Calculated properties

Within r2SCAN on HSE06 geometries, Ni on B's site in BN (F-43m) (charge 0, spin 3/2, about Td symmetry, nucleus: B with 4 N at 1.56 Å, 3.61 Å from the atom with the most spin, mean of 6 alike) (remark: in a test radical the isotropic part was over 25% off the all-electron value) is found to have an isotropic hyperfine parameter a for ¹¹B of -0.21 MHz and a ¹¹B anisotropic hyperfine constant b (A∥ = a + 2b) of 0.46 MHz.